First-principles data

r2SCAN+rVV10 predicts that a bilayer of α-In2Se3-type Al2Se3 (fourfold side up) on α-In2Se3-type Al2Se3 (fourfold side down) with its upper layer shifted 1/6 of the cell's long diagonal from AbBcA AbCcA stacking (sites lettered from the bottom, anions in capitals, AbBcA BcAaB is at 1/3) (remark: not checked against measurements) has an energy relative to AbBcA BcAaB stacking of 42.78 meV per unit cell and an interlayer spacing between the facing atomic planes of 3.625 Å.